{"compound": "free-standing (111) slab of polar orthorhombic (Pca21) Hf0.5Zr0.5O2 with 6 cation layers", "system": "polar axis c, Hf and Zr in alternate planes, 1×2 cell, with 2 × (OH⁻ added on the positive face and H⁺ added on the negative face), doped with 2 La for Hf and 1 O vacancy per 91 Å² cell, dopants in the middle layers", "method": "r2SCAN on r2SCAN+rVV10 geometries", "remark": "not checked against measurements; sensitive to the arrangement of H; its sign can depend on which middle layer the dopants took", "change in vacuum-level discontinuity on dopant incorporation (surface with positive polarization charge minus surface with negative polarization charge) [eV]": 0.00}
{"compound": "bare (001) surface of monoclinic HfO2", "system": "Si atom (in Cl3Si; bonded to 3 Cl, and to O of the surface) of reacted SiCl4 (split into Cl3Si (on Hf and O) and Cl (on Hf)), coverage 0.95 per nm²", "method": "HSE06 ΔSCF on r2SCAN+rVV10 geometries", "remark": "its lab check passed, but had no case like this; the surface is metastable, as it has a lower form; includes a rearrangement of the slab; other products may be lower", "Si 2p3/2 BE (vs. E_vac of the adsorbate-free surface, one-point calibration to experiment) [eV]": 109.21}
{"compound": "reaction Cu(hfac)(cod)(g) + 1/2 H2(g) → Cu(s) + Hhfac(g) + cod(g)", "system": "Hhfac: hexafluoroacetylacetone (enol), cod: 1,5-cyclooctadiene, hfac: hexafluoroacetylacetonate", "method": "ωB97M(2) with measured sublimation enthalpies", "remark": "the same calculation in ωB97M-V missed its lab check", "ΔH_298K for the reaction [eV]": 0.46}
{"compound": "the gas-phase protolysis Rh(EtCp)(chd) + CH3OH → Rh(CH3O)(chd) + EtCpH", "system": "EtCpH: 1-ethylcyclopentadiene, chd: 1,3-cyclohexadiene", "method": "transition-state theory with Eckart tunneling on ωB97M-V//ωB97X-D3(BJ)", "remark": "this method missed its lab check on rates", "log10 k at 100 °C (high-pressure limit, k in cm³ molecule⁻¹ s⁻¹)": -33.7, "log10 k at 200 °C (high-pressure limit, k in cm³ molecule⁻¹ s⁻¹)": -29.5, "log10 k at 300 °C (high-pressure limit, k in cm³ molecule⁻¹ s⁻¹)": -26.8, "log10 k at 400 °C (high-pressure limit, k in cm³ molecule⁻¹ s⁻¹)": -25.0}
{"compound": "shorted FeCAP made of (001)-oriented Pca21 HfO2 and W(110) electrodes", "system": "8 cation planes thick, bcc W strained to fit the film, abrupt single-domain model, polarization counted from cubic fluorite, with 1/2 O added and 1/2 H added for each outermost cation at its top interface, polarized away from the top interface", "method": "PBEsol with a finer k-mesh on r2SCAN+rVV10 geometries", "remark": "the same calculation in HSE06 missed its lab check", "n-type SBH (polarization away from the interface) [eV]": 1.75, "Schottky barrier for electrons ΦBn (P toward the contact) [eV]": 2.08, "hole SBH at the interface on the tail side of the polarization vector [eV]": 2.64, "depth of the valence-band maximum below the electrode Fermi level (P toward the interface) [eV]": 2.31}
{"compound": "C", "space_group": "Fd-3m", "system": "Ni on C's site, charge 0, spin 1, about C3v symmetry, nucleus: Ni with 4 C at 1.76 to 1.77 Å, part of the defect and with the most spin", "method": "r2SCAN on HSE06 geometries", "remark": "transition-metal guests' couplings missed their lab check; the orbital term is left out, and may be large", "dipolar hyperfine parameter T for ⁶¹Ni (A∥ = A_iso + 2T) [MHz]": 38.2}
{"compound": "HfSiO4", "space_group": "I41/amd", "system": "Y on Hf's site, charge 0, spin 1/2, about C1 symmetry, nucleus: O with 1 Si at 1.60 Å, 1 Hf at 2.14 Å and 1 Y at 2.36 Å, 2.45 Å from the atom with the most spin", "method": "r2SCAN on HSE06 geometries", "remark": "the defect's images may have set the spin's place; in a test radical the isotropic part was over 25% off the all-electron value", "¹⁷O hyperfine coupling (Axx + Ayy + Azz)/3 [MHz]": -8.09, "anisotropic ¹⁷O hyperfine coupling constant b (A∥ = a + 2b) [MHz]": -14.8}
{"compound": "thermal ALD of RuAl on Al-terminated RuAl(100) from RuF5, then AlH3(N(CH3)3)", "system": "doses: 10 Pa for 2 s then 100 Pa for 10 s, with 5 s purges", "method": "a mean-field microkinetic model on rev-vdW-DF2 (worse than guessing on published processes)", "remark": "this model missed its lab check; some by-products' volatility is assumed; saturation is unsure, as dense layers rebuild the surface; no growth of RuAl, with solid AlF3 favoured; that may be false, as this functional puts deposition too far uphill", "net Al loading per cycle at T = 100 °C [atoms/nm²]": 0.00, "net Ru loading per cycle at T = 100 °C [atoms/nm²]": 0.00}
{"compound": "gallium arsenide (GaAs)", "space_group": "F-43m, #216", "system": "Fe_Ga at the Ga core of the perfect 60° dislocation, Burgers vector 1/2⟨110⟩, line along ⟨110⟩, glide plane (111), core structure: glide set, with a 5/7 ring and a single period, one defect per 16.0 Å of line", "method": "r2SCAN meta-GGA", "nearest-neighbor distance of Fe at the dislocation core, charge state -1 [Å]": 2.45, "q_Löwdin(Fe) at the dislocation core, defect charge q = -1 [e]": 0.96, "Hirshfeld moment on the Fe atom at the dislocation core (q = -1) [Bohr magnetons]": 3.39, "distance from the dislocation core center to the most stable site, q = -1 [Å]": 3.1, "percentage excess in Voronoi volume, in the pristine core, at its preferred site in charge state -1 [%]": 8.7}
{"compound": "La/V co-doped tetragonal ZrO2 (P42/nmc) with 9.38% La and 9.38% V on the cation sites", "system": "stress-free, one quasi-random Zr26La3V3O64 cell", "method": "HSE06 hybrid DFT", "remark": "not checked against measurements; the tetragonal cell is distorted, and is tetragonal only on average", "smallest pseudocubic lattice constant [Å]": 5.138, "pseudocubic lattice parameter bpc, with apc ≤ bpc ≤ cpc [Å]": 5.163, "longest cell edge in the pseudocubic setting [Å]": 5.242}
{"compound": "Ti2CN", "space_group": "I41/amd, #141", "system": "platinum at the titanium position, an ordered alloy", "method": "PBEsol on r2SCAN geometries", "remark": "not checked against measurements", "Pt impurity formation energy, referenced to bulk Pt and bulk Ti [eV]": 6.47}
{"compound": "CuAu-I ordered InGaAs2", "space_group": "P-4m2", "system": "Ru on Ga's site, In and Ga in alternate (001) planes (the real alloy is mostly random), charge +1", "method": "r2SCAN meta-GGA", "remark": "such values missed their lab check, which had only other elements; one k-point can split like atoms by about 0.3 eV", "initial-state shift in Ga 2p core-electron binding energy (ΔCEBE) from its perfect-crystal value, for a single atom 4.1 Å from the defect center [eV]": 0.19, "initial-state In 3d core-level binding-energy shift relative to the perfect crystal, averaged over 2 atoms 4.1 Å from the defect center [eV]": 0.21, "initial-state Ga 2p core-level binding-energy shift relative to the perfect crystal, averaged over 3 atoms 4.2 Å from the defect center [eV]": 0.18, "initial-state In 3d core-level binding-energy shift relative to the perfect crystal, averaged over 6 atoms 4.2 Å from the defect center [eV]": 0.20}